Simulation summary

compound & space group & theory & result \\
\hline
Ni7Ir3 & C2/m & r²SCAN & average Bader volume of Ni 10.1 Å^3; average Bader volume of Ir 15.9 Å^3 \\
Nb5V2Mo5 & C2/m & r²SCAN & ΔE_f -0.07 eV/atom \\
Ba3Zn6Si4TeO20 & C2/m & r²SCAN & 5p orbital population per Ba atom (occupied states) 5.9; normalized first moment of the occupied Ba 5p projected density of states about the VBM -10.94 eV; 3d orbital population per Zn atom (occupied states) 9.9; normalized first moment of the occupied Zn 3d projected density of states about the VBM -4.23 eV; 3p orbital population per Si atom (occupied states) 0.9; normalized first moment of the occupied Si 3p projected density of states about the VBM -4.61 eV \\
YSeCl & Pmmn & r2SCAN+rVV10 & electron effective mass along a 1.0 m_0; m_e* along b 1.2 m_0; electron effective mass along the c axis 1.5 m_0 \\
Zr3Pt12Ga & P4/mmm & r²SCAN & average Bader volume of Zr 11.4 Å^3; average Bader volume of Pt 17.5 Å^3; average Bader volume of Ga 10.8 Å^3 \\
Y3Zr2N4 & P-3m1 & r2SCAN+rVV10 & V_zz at the Zr nucleus 1.01 ×10²¹ V/m²; EFG asymmetry parameter η at the Zr site 0.00; magnitude of the Zr quadrupole coupling constant 4.29 MHz; max. NQR freq. (Zr) 1.29 MHz \\
Nb3TeS & P21/m & r²SCAN & reflectivity at 450 nm 52 %; reflectivity at 550 nm 50 %; reflectivity at 633 nm 50 %; reflectivity at 650 nm 50 % \\
Cs3LiCr2Cl9 & C2/m & r2SCAN+U+rVV10 & magnetisation μ_0M 0.22 T \\
GaTi2V2Se8 & Imm2 & r²SCAN & distance between the nearest gallium and selenium atoms 2.43 Å; distance between the nearest titanium and selenium atoms 2.44 Å; distance between the nearest vanadium and selenium atoms 2.49 Å \\
olivine-type lithium magnesium orthophosphate & - & r²SCAN & m_e* along b 0.51 m_0; electron effective mass along a 0.51 m_0; electron effective mass along the c axis 0.55 m_0 \\
Sr2GaNbO6 & Fm-3m & r²SCAN & electron effective mass 1.70 m_0 \\
Ag2Te3 & Immm & r2SCAN+rVV10 & 4d orbital population per Ag atom (occupied states) 9.9; DOS-weighted average of E − E_F over occupied Ag 4d states -4.42 eV; 5s orbital population per Te atom (occupied states) 1.9; DOS-weighted average of E − E_F over occupied Te 5s states -11.45 eV; 5p orbital population per Te atom (occupied states) 4.3; DOS-weighted average of E − E_F over occupied Te 5p states -3.06 eV \\
MnInTeO6 & Pc & r2SCAN+U & electron effective mass at 11° from the a axis 2.0 m_0; m_e* along b 2.0 m_0; electron effective mass at 11° from the normal to the ab plane 3.6 m_0 \\
Mg3Zr2Pt2 & R-3m & r²SCAN & unscreened plasma frequency 2.25 eV; Fermi-surface rms average of v_F 2.85 ×10⁵ m/s; figure of merit ρ_0λ 31.0 ×10⁻¹⁶ Ω m²; minimum plasma frequency 2.23 eV; largest principal plasma frequency 2.28 eV; ρλ product along the best axis 29.1 ×10⁻¹⁶ Ω m² \\
CaTiPt2 & P4/mmm & r²SCAN & L* 79; CIELAB red-green coordinate a* -2; yellowness (b*) 13; CIELAB chroma 13 \\
huntite-type YSc3(BO3)4 & - & r²SCAN & distance between the nearest boron and oxygen atoms 1.37 Å; distance between the nearest scandium and oxygen atoms 2.08 Å; distance between the nearest yttrium and oxygen atoms 2.37 Å \\